r²SCAN gives CaW$_{3}$O$_{9}$ (10$\bar{2}$) (No. 11) a specific surface energy of 0.88 J/m².

HSE06 gives kesterite-type Ag2ZnGeS4 a cell volume per atom of 21.8 Å^3/atom.